First-principles data

SiCl(ads) on Si-precovered Mo(110) with an Si areal density of 16.9 × 10^14 cm⁻², 1.12 nm² cell by r²SCAN+rVV10//rev-vdW-DF2 (remark: the same calculation in rev-vdW-DF2 missed its lab check on clean surfaces; the surface itself rearranges; an adsorbed state may be short-lived) => change in adsorption energy from the clean surface (positive if weaker) 1.62 eV
adsorbed Al(CH₃)₂ on the Al/Ni-terminated (110) surface of NiAl at a cyclopentadienyl precoverage of 2.4 nm⁻², 1.64 nm² cell by r²SCAN+rVV10//rev-vdW-DF2 (remark: the same calculation in rev-vdW-DF2 missed its lab check on clean surfaces; the search may have missed a lower arrangement of the layer; the clean surface's cell may differ in width) => change in adsorption energy from the clean surface (positive if weaker) -0.04 eV
RuCl₂(CO)₂(ads) on I-precovered Ru(0001) with an I areal density of 4.9 × 10^14 cm⁻², 1.02 nm² cell by RPBE//rev-vdW-DF2 (remark: the same calculation in rev-vdW-DF2 missed its lab check on clean surfaces; it binds differently on the clean surface) => change in adsorption energy from the clean surface (positive if weaker) 2.36 eV
HCO(ads) on C-precovered Rh(111) with an C areal density of 4.0 × 10^14 cm⁻², 1.01 nm² cell by RPBE//rev-vdW-DF2 (remark: the same calculation in rev-vdW-DF2 missed its lab check on clean surfaces; an adsorbed state may be short-lived) => change in adsorption energy from the clean surface (positive if weaker) 0.23 eV